First-principles data

Calculations on WO2F(a) → WO2(a) + F(a) on the Si-terminated (112) face of the tetragonal polymorph of WSi2 with optB88-vdW//rev-vdW-DF2 (remark: the same calculation in rev-vdW-DF2 missed its lab check) yield an intrinsic activation energy of the surface step, from the adsorbed reactant of 0.40 eV. Calculations on layered hexagonal AlN with buckling suppressed by constraint (lattice-matched in plane to wurtzite (0001), biaxially strained by -2%) with r2SCAN (remark: the same calculation in HSE06 missed its lab check) yield a computed electronic band gap of 4.42 eV. Calculations on the gas-phase dissociative electron attachment e⁻ + TiCp2Cl2 → TiCp2Cl⁻ + Cl with ωB97M-V//ωB97X-D3(BJ) (remark: not checked against measurements) yield a 0 K thermochemical limit for the reaction of 2.11 eV. With r2SCAN+rVV10 on rescaled rev-vdW-DF2 geometries, we obtain for the Pt(111) slab with a single Ge-for-Pt substitution at 4.6 Å depth (remark: the same calculation in rev-vdW-DF2 missed its lab check on pure metals) an E_f(Ge_Pt) with respect to solid Ge and Pt of -0.92 eV. Calculations on an O atom (bonded to 2 Ga and 2 Zn; to 1 Ga and 2 Zn without the defect; 2.94 Å from the defect) at an O vacancy holding two H (charge 0; as two H on metals; the missing O was bonded to 2 In and 1 Ga; nearest metals Ga at 1.7 Å, In at 2.0 Å, In at 2.4 Å, Ga at 3.3 Å and Zn at 3.8 Å) in low-density amorphous InGaZnO4 (4.75 g/cm³) with r2SCAN (remark: such values missed their lab check; a learned potential made the glass; the sign means little, as η is near 1) yield a ¹⁷O quadrupolar coupling constant C_Q of 2.93 MHz and an electric-field-gradient (EFG) asymmetry η of 0.99. Calculations on interstitial H adjacent to interstitial O in bixbyite In2O3 (charge 0, spin 1/2, about C1 symmetry, nucleus: In with 6 O at 2.17 to 2.24 Å, 2.64 Å from the atom with the most spin) with r2SCAN on HSE06 geometries (remark: this charge is never the stable one; the isotropic part lacks core polarization) yield a Fermi contact hyperfine parameter a of ¹¹⁵In of -43.0 MHz and an axial hyperfine parameter b for indium-115 (with A∥ = a + 2b) of -1.78 MHz. Calculations on the band of the O-H stretch of OH bonded to Si (2 modes per cell) at the reacting site before the step O-H* + MoO2Cl2 → O-MoO2Cl* + HCl on Si(100)-2×1 saturated with one OH and one H per dimer (OH groups aligned on one side of the row) (in-plane cell area of 1.2 nm²) with rev-vdW-DF2 yield an intensity-weighted mean harmonic frequency of 3650 1/cm. With r2SCAN, we obtain for Mg at the (10-12)[1-210] symmetric tilt grain boundary in hcp Ru (substituting for Ru, 2.92 solute atoms per nm²) a minimum Mg–Ru separation of 2.62 Å, a Bader charge q_B of the Mg impurity of 1.61 e and a normal expansion relative to the clean grain boundary of 0.09 Å. With r2SCAN+rVV10, we obtain for atomic Cl adsorbed on bare 4H-SiC(11-20) (surface concentration 0.93E14 cm-2) (remark: this method missed its lab check) an adsorbate binding energy E_b (more negative = stronger binding) of -3.59 eV and an adsorption energy relative to ½ Cl2 of -2.28 eV. Calculations on SiHF_ads → SiH_ads + F_ads on silicon-terminated NbSi2(10-12) with harmonic transition-state theory on RPBE//rev-vdW-DF2 (remark: the surface itself rearranges) yield a 200 °C forward rate constant, log10(k/s⁻¹) of 5.2, a 300 °C forward rate constant, log10(k/s⁻¹) of 6.5, a 400 °C forward rate constant, log10(k/s⁻¹) of 7.4 and a log10 of the reverse rate constant in s⁻¹ at 300 °C, per site at unit coverages of 5.9. With PBE0-D3(BJ)/SMD//B3LYP-D4, we obtain for the reaction Si(SiH3)2(OH)-SiH3 + F⁻ (Si-Si cleavage, aqueous, Si cluster model) (no further explicit waters, etchant at 1 mol/L, associative path) (remark: this method missed its lab check; with so few waters the separated reactants lie too high, so the etchant seems too reactive) a Gibbs free energy of association of the separated reactants into the reactant complex at 25 °C of -42.8 kJ mol⁻¹, a ΔG_TS1 relative to the sum of the isolated reactants (Si–F bond making, T = 25 °C) of -9.5 kJ mol⁻¹, a Gibbs free energy of the first intermediate (adduct) relative to the separated reactants at 25 °C of -41.2 kJ mol⁻¹, a free energy of the second transition state (Si–Si bond breaking) with respect to the isolated reactants at 25 °C of -10.0 kJ mol⁻¹, a ΔG(IM2) relative to isolated reactants (bond cleaved, new group on central atom, T = 25 °C) of -21.3 kJ mol⁻¹ and a Gibbs free energy of TS3 (H transfer) relative to the separated reactants at 25 °C of -22.1 kJ mol⁻¹. With r2SCAN, we obtain for Ru migration by the vacancy mechanism in ZrC (space group Fm-3m) (on Zr's site, paired with a vacancy of Zr, rich limits set by the pure elements or spontaneous vacancies, ignoring other compounds) (remark: this method missed its lab check; a lower resting form isn't counted; a lower path may be missing; diffusion in real samples may be far faster) a Zr-rich activation energy for diffusion via equilibrium vacancies of 10.11 eV and a C-rich activation energy for diffusion via equilibrium vacancies of 8.96 eV. With ωB97M-V//ωB97X-D3(BJ), we obtain for the gas-phase dissociative electron attachment e⁻ + MoO2H → Mo(O)H⁻ + O (remark: not checked against measurements; a ground state's spin is unsure) a 0 K thermochemical limit for the reaction of 5.09 eV. With DD-RSH-CAM, we obtain for a substitutional Al impurity at the Ge site in alpha-GeSe (space group #62) a nearest-neighbour distance d_NN of Al (neighbour: Se), charge +1 of 2.35 Å, an off-centre displacement of the Al atom at charge +1 of 0.62 Å, a nearest-neighbour distance d_NN of Al (neighbour: Se), charge 0 of 2.45 Å, an off-centre displacement of the Al atom at charge 0 of 0.17 Å, a nearest-neighbour distance d_NN of Al (neighbour: Se), charge -1 of 2.49 Å and an off-centre displacement of the Al atom at charge -1 of 0.19 Å. With rev-vdW-DF2, we obtain for the reaction Rh(C2H4)2(Cp)* → Rh(cyclo[CCHCHCHCH])(C2H4)2* + H* on Rh(111) (remark: this method puts whole depositions too far uphill) a Δ_rE for separately adsorbed species of -1.73 eV. Calculations on the reaction SiMe3(NHSiMe3) → hmds* + H* (by N-H scission, opening one of the surface's Si-O bonds; SiMe3(NHSiMe3) = hexamethyldisilazane) on methylated amorphous SiO2 with 2.8 Si-CH3/nm² and 1.4 OH/nm² (model of SiOCH) (1.45 nm² supercell, gas pressure 10 Pa) with transition-state theory on optB88-vdW//r2SCAN+rVV10 (remark: r2SCAN+rVV10 missed its lab check on sticking probabilities; a higher saddle may lie on the way; one patch of a glass that a learned potential made; the saddle may be that of another motion; the slab may have a lower form; with estimated vibrations) yield a log k (base 10, k in s⁻¹) for the surface reaction from the adsorbed state at 250 °C of -8.6. With LDA, we obtain for Sr2TiO4 in the Ruddlesden-Popper structure with 2 substitutional Pb on the Sr sublattice per 4-formula-unit cell (lowest arrangement found, stress-free, space group P-1, the ideal Ruddlesden-Popper cell's axes a ≤ b, single domain at 0 K and fixed strain) (remark: the same calculation in r2SCAN+rVV10 missed its lab check) a dielectric constant along a between fields of ±1 MV/cm of 73.9, an induced dipole moment per unit volume along a at 1 MV/cm of 6.46 μC/cm2 and a capacitive energy density at an a-axis electric field of 1 MV/cm of 3.17 J/cm³. With r2SCAN+rVV10, we obtain for a free-standing (100) film of 6 cation layers cut from non-polar orthorhombic (Pbcn) HfO2 (indexed on a 4.9 × 5.7 × 5.2 Å cell, with 1 × (O replaced by 2 F) on each face per 30 Å² cell) (remark: not checked against measurements) a surface stress f along the 5.20 Å cell axis (f > 0 for tension) of -1.15 N/m, a diagonal component of the surface stress tensor perpendicular to the 5.20 Å lattice vector (tension taken as positive) of -0.23 N/m and a magnitude of the surface shear stress along the 5.20 Å cell edge of 0.00 N/m. Calculations on the aqueous cleavage of the Ti-O bond of Ti(OH)3-OSi(OH)3 (a cluster model of a silicate of Ti) by water (3 further explicit waters, in pure water, hydrolysis) with PBE0-D3(BJ)/SMD//B3LYP-D4 (remark: this method missed its lab check; includes the metal's uptake of water; the metal may hold too few waters; forms with a further bridge, which can be much lower, were left out) yield a Gibbs free energy of association of the separated reactants into the reactant complex at 25 °C of -0.3 kJ mol⁻¹, a free energy barrier to Ti–O bond breaking measured from the isolated reactants at 25 °C of 27.3 kJ mol⁻¹ and a product-complex free energy at 25 °C, referenced to the free reactants of 13.0 kJ mol⁻¹. With HSE06, we obtain for interstitial H at the interface between SiO2 and Si0.75Ge0.25(001) strained to the Si lattice (depth of 1.9 Å in amorphous SiO2 from interface 2, 1 O neighbor(s) in charge state +1, 1 Si neighbor(s) in charge state -1) (remark: one site in one model; the H stays a proton, with its electrons on the stack's own atoms; this method missed its lab check) an isotropic Si-29 hyperfine coupling constant of the atom with the largest spin density, charge state 0 of -282.5 MHz. With r2SCAN on r2SCAN+rVV10 geometries, we obtain for a C atom (in C6H5CoO; bonded to O and Co, and to 3 W of the surface) of reacted CoCp(CO)2 (split into C6H5CoO (on W) and CO (on W)) on clean W(110) (areal coverage of 0.88 per square nanometer) (remark: other products may be lower) a ground-state QTAIM charge of C of -0.28 e, a Bader atomic charge q(C) in the core-hole final state, hole charge counted of -0.77 e and an increase in the adsorbate's Bader electron population with the core hole (an overestimate of the charge transfer) of 1.05. With DD-RSH-CAM, we obtain for interstitial Fe in ZrO2 (space group #137) (remark: a lower state may be missing; this method missed its lab check on levels) a ZPL energy for hole capture by the +2 charge state of 3.50 eV, a reorganization energy for hole capture by the q = +2 defect of 1.22 eV, a mean phonon energy ħω for hole capture at q = +2 of 66 meV, a lower bound on the Huang–Rhys factor S for hole capture in charge state +2 of 18.6, a ΔE_b (classical, nonradiative hole capture, q = +2) of 1.06 eV and a PL peak position for radiative hole capture by the +2 charge state of 2.28 eV. Calculations on the dissociation of adsorbed MoOF2 into adsorbed MoF2 and O on Mo(321) with harmonic transition-state theory on RPBE//rev-vdW-DF2 yield a 200 °C forward rate constant, log10(k/s⁻¹) of 8.3, a 300 °C forward rate constant, log10(k/s⁻¹) of 9.1, a 400 °C forward rate constant, log10(k/s⁻¹) of 9.7 and a log10 of the reverse rate constant in s⁻¹ at 300 °C, per site at unit coverages of 6.6. With r2SCAN, we obtain for an O atom (bonded to 2 In and 1 Ga at 1.80 to 2.20 Å) in amorphous In-Ga-Zn-O (In:Ga:Zn = 2:1:1) (quenched, defect-free, sample ID 2) (remark: such values missed their lab check; a learned potential made the glass) a ¹⁷O quadrupolar coupling constant C_Q of 4.74 MHz and an electric-field-gradient (EFG) asymmetry η of 0.60.